{"formula": "BaGe₆", "sg": "P2₁/m", "xc": "r2SCAN meta-GGA", "DOS near E_F (about ±0.4 eV) [states/eV per atom]": 0.292}